Calculated properties

## Mg5Au4 (space group P63/mcm)
r2SCAN results
free-carrier plasma frequency: 5.83 eV
root-mean-square Fermi velocity: 9.58 ×10⁵ m/s
product of resistivity and mean free path: 14.5 ×10⁻¹⁶ Ω m²
min. plasma freq.: 5.58 eV
ωp,max: 6.31 eV
resistivity scaling figure of merit ρλ for the best axis: 11.9 ×10⁻¹⁶ Ω m²

## C7H14CdN2O11P2 (space group P-1)
r²SCAN+rVV10 results
mean Bader basin volume V_Bader of N: 12.7 Å³
mean Bader basin volume V_Bader of H: 2.9 Å³
mean Bader basin volume V_Bader of Cd: 14.2 Å³
mean Bader basin volume V_Bader of C: 9.0 Å³
mean Bader basin volume V_Bader of P: 3.5 Å³
mean Bader basin volume V_Bader of O: 16.5 Å³